First-principles data

Within DFT (r2SCAN), SrTaAsO6 (space group P312, no. 149) (at 300 kelvin) is found to have an upper cut-off frequency enclosing 50% of the integrated spectral thermal conductivity κ(ω) of 59 cm^-1 and an upper cut-off frequency enclosing 90% of the integrated spectral thermal conductivity κ(ω) of 141 cm^-1.
3R-copper aluminum oxide was studied in DFT (r2SCAN), where its Fröhlich α for holes equals 2.0 and its electron Fröhlich coupling constant equals 0.93.
Ba4SrAu2O8 (space group I4/mmm, no. 139) was studied in r2SCAN with spin–orbit coupling, where its intrinsic electrical conductivity divided by the relaxation time at 900 K equals 0.00041 ×10¹⁸ per Ω m s.
Within r2SCAN+rVV10, SrIn2As2 (space group P63/mmc, no. 194) (at 300 kelvin) is found to have a single-grain lattice thermal conductivity κl (a axis, 100 nm grain) of 3.8 W m-1 K-1, a κL ∥ b (within one 100 nm grain) of 3.8 W m-1 K-1 and a grain-interior phonon thermal conductivity parallel to c at 100 nm grain size of 2.5 W m-1 K-1.